Calculated properties

monoclinic Y2Pd2Pt4Si (space group No. 12); GGA-PBEsol; density of states within about 0.4 eV of the Fermi level 0.310 states/eV per atom
tetragonal Ti12AgIn3 (space group No. 123), In-site Pb (PbIn) (site 2 of 2), 1-in-6 replacement; GGA-PBEsol; density of states within about 0.4 eV of the Fermi level 1.331 states/eV per atom
tetragonal TiRhCo2 (space group No. 123), neutral antisite Ti on the Rh sublattice (TiRh), supercell of 32 atoms; rev-vdW-DF2; density of states within about 0.4 eV of the Fermi level 1.246 states/eV per atom
monoclinic Ta3In2Se6 (space group No. 5), neutral antisite In on the Ta sublattice (InTa) (site 2 of 2), supercell of 33 atoms; HSE06 hybrid DFT; density of states within about 0.4 eV of the Fermi level 0.128 states/eV per atom
monoclinic SrCu3 (space group No. 12), Sr-site La (LaSr) (20-fold site), 1-in-9 replacement; GGA-PBEsol; density of states within about 0.4 eV of the Fermi level 0.478 states/eV per atom
orthorhombic Hf2ZrNi4Si4 (space group No. 71); r²SCAN+rVV10; density of states within about 0.4 eV of the Fermi level 0.341 states/eV per atom
monoclinic Cu3SbTe3S (space group No. 8); GAM; density of states within about 0.4 eV of the Fermi level 0.421 states/eV per atom
D019 Ti3Sn (space group P63/mmc), Pt substituting for Sn, 1 in 6; GGA-PBEsol; density of states within about 0.4 eV of the Fermi level 1.225 states/eV per atom
cubic Ir2ZnGa (space group No. 225), Ga-site Sn (SnGa), 1-in-8 replacement; HSE06 hybrid DFT (remark: doubtful); density of states within about 0.4 eV of the Fermi level 0.197 states/eV per atom
monoclinic Ti2PdSi2 (space group No. 12), Si-site As (AsSi) (next to 3 Pd, 1 Si and 5 Ti), 1-in-12 replacement; HSE06 hybrid DFT; density of states within about 0.4 eV of the Fermi level 0.422 states/eV per atom
cubic PdIn (space group No. 221); GGA-PBEsol; density of states within about 0.4 eV of the Fermi level 0.350 states/eV per atom
tetragonal TiPd3 (space group No. 139); HSE06 hybrid DFT; density of states within about 0.4 eV of the Fermi level 0.347 states/eV per atom
tetragonal TaW3GeSi7 (space group No. 99); HSE06 hybrid DFT; density of states within about 0.4 eV of the Fermi level 0.197 states/eV per atom; shear modulus (Hill average) 170.7 GPa; Young's modulus (Hill average) 408.4 GPa; elastic constant C11 487.1 GPa; elastic constant C12 59.08 GPa; elastic constant C13 99.76 GPa
hexagonal Pt2Si3 (space group No. 194); GGA-PBEsol; density of states within about 0.4 eV of the Fermi level 0.278 states/eV per atom
triclinic Ni8PtSi3 (space group No. 1), close dopant pair; HSE06 hybrid DFT; density of states within about 0.4 eV of the Fermi level 0.371 states/eV per atom
Ba2Sr3In5Sn (space group P-6m2), neutral Sr vacancy (5-fold site), 33-atom cell; GGA-PBEsol; density of states within about 0.4 eV of the Fermi level 0.530 states/eV per atom